Formula, System, Theory, Remark, "Enthalpy minus the summed enthalpies of the isolated reactants, all at 298 K [kJ mol⁻¹]"
prereaction complex for gas-phase formation of WO2(CH3CH2O)Cl and HCl from WO2Cl2 and CH3CH2OH by protonolysis, spin singlet, PBE0-D3(BJ)//ωB97X-D3(BJ), not checked against measurements, -50.8
reactant complex for gas-phase abstraction from WF6 by GeH3 to give WF5 and GeH3F, calculated as a doublet, ωB97M-V//ωB97X-D3(BJ), not checked against measurements; strong spin-orbit coupling is left out, -0.8
an intermediate of the gas-phase ligand exchange Nb(N(CH3)2)5 + Al(CH3)3 → Nb(N(CH3)2)4(CH3) + Al(N(CH3)2)(CH3)2, "singlet, with both the old and the new bonds, off the path", r²SCAN-D4//ωB97X-D3(BJ), not checked against measurements, -72.8
prereaction complex for gas-phase formation of IrCl2F4 and HF from IrClF5 and HCl by protonolysis, total spin 3/2, r²SCAN-D4//ωB97X-D3(BJ), not checked against measurements; strong spin-orbit coupling is left out, 32.5
product complex of the gas-phase ligand exchange RuF5 + SiH3N(CH3)2 → Ru(N(CH3)2)F4 + SiH3F, total spin 3/2, r²SCAN-D4//ωB97X-D3(BJ), not checked against measurements, -223.1
product complex of the gas-phase protolysis Ru(C2H5)Cp(CO)2 + CH3SH → Ru(C2H5)(CH3S)(CO)2 + CpH, spin singlet, ωB97M-V//ωB97X-D3(BJ), not checked against measurements, 66.9
product complex of the gas-phase reaction CoCp2 + Si(NH2)4 → Co(NH2)Cp + Si(NH2)3(cyclo[CHCHCHCHCH]), doublet; second reactant: a molecular model of an amino group; surface modeled: silicon nitride, ωB97M-V//ωB97X-D3(BJ), not checked against measurements, 91.9
product complex of the gas-phase protolysis Ru(acac)3 + HCl → Ru(acac)2Cl + Hacac, "doublet; Hacac: acetylacetone (enol), acac: acetylacetonate", ωB97M-V//ωB97X-D3(BJ), not checked against measurements, -39.8
reactant complex of the gas-phase ligand exchange TaCp(CO)4 + AlCl3 → TaCl(CO)4 + AlCpCl2, spin singlet, PBE0-D3(BJ)//ωB97X-D3(BJ), not checked against measurements, -75.9
pre-reaction adduct of Mo(CH2CHCHCH2)2 and N2O on the gas-phase oxygen-transfer pathway to MoO(CH2CHCHCH2)2 + N2, triplet multiplicity, ωB97M-V//ωB97X-D3(BJ), not checked against measurements, -37.1
the reactant complex of the gas-phase ligand exchange ZrH3Cl + SiH4 → ZrH4 + SiH3Cl, singlet, PBE0-D3(BJ)//ωB97X-D3(BJ), not checked against measurements, -43.3
product complex of the gas-phase abstraction Rh(EtCp)(chd) + F → Rh(cyclo[CH2CHCHCHCHCH])(EtCp) + HF, "doublet; chd: 1,3-cyclohexadiene", ωB97M-V//ωB97X-D3(BJ), not checked against measurements, -255.3
reactant complex of the gas-phase oxidative addition Rh(hfac)(CO) + CH3CH2I → Rh(C2H5)(hfac)I(CO), singlet; hfac: hexafluoroacetylacetonate, PBE0-D3(BJ)//ωB97X-D3(BJ), not checked against measurements, -136.0
the reactant complex of the gas-phase ligand exchange Ru(acac)2(CO)2 + Al(CH3)2Cl → Ru(acac)Cl(CO)2 + Al(acac)(CH3)2, singlet; acac: acetylacetonate, PW6B95-D3(BJ)//ωB97X-D3(BJ), not checked against measurements, -98.6
reactant complex of the gas-phase ligand exchange Cu(hfac)(vtms) + BH3 → CuH(vtms) + BH2OC(CF3)(CHC(CF3)(O)), "singlet; hfac: hexafluoroacetylacetonate, vtms: vinyltrimethylsilane, SiC5H12", r²SCAN-D4//ωB97X-D3(BJ), not checked against measurements, -45.3
reactant complex of the gas-phase silylation Cu(iPr-amd) + SiHCl3 → Cu(SiCl3) + HiPr-amd, "singlet; HiPr-amd: N,N'-diisopropylacetamidine, iPr-amd: N,N'-diisopropylacetamidinate", r²SCAN-D4//ωB97X-D3(BJ), not checked against measurements, -129.8
reactant complex of the gas-phase insertion TaH3Cp2 + GeH2 → TaH2(GeH3)Cp2, spin singlet, r²SCAN-D4//ωB97X-D3(BJ), not checked against measurements, -104.7
reactant complex of the gas-phase protolysis TaH3Cp2 + HCOOH → TaH3(HCOO)Cp + CpH, spin singlet, PBE0-D3(BJ)//ωB97X-D3(BJ), not checked against measurements, -41.0
product complex of the gas-phase ligand exchange Ni(tmeda)Cl2 + AlI3 → Ni(tmeda)ClI + AlClI2, triplet; tmeda: tetramethylethylenediamine, PW6B95-D3(BJ)//ωB97X-D3(BJ), not checked against measurements, -169.8
the reactant complex of the gas-phase silylation Ti(N(CH3)2)4 + SiH2Cl2 → Ti(N(CH3)2)3(SiHCl2) + HN(CH3)2, singlet, PBE0-D3(BJ)//ωB97X-D3(BJ), not checked against measurements, -27.6
post-reactive complex in the gas-phase reaction of Rh(CH2CHCH2)(CO)2 with CH3CH2OH to give Rh(CH3CH2O)(CO)2 and CH3CHCH2, spin singlet, PW6B95-D3(BJ)//ωB97X-D3(BJ), not checked against measurements, 7.7
product-side complex on the gas-phase ligand-exchange pathway from WH(CH3)5 + AlH3 to WH2(CH3)4 + AlH2(CH3), spin singlet, r²SCAN-D4//ωB97X-D3(BJ), not checked against measurements, -209.6
the product complex of the gas-phase silylation GaF3 + Si2Cl6 → Ga(SiCl3)F2 + SiCl3F, singlet, PBE0-D3(BJ)//ωB97X-D3(BJ), not checked against measurements, -120.1
the product complex of the gas-phase silylation Ni(CH2CHCH2)Cp + SiHCl3 → Ni(SiCl3)Cp + CH3CHCH2, singlet, ωB97M-V//ωB97X-D3(BJ), not checked against measurements, -100.2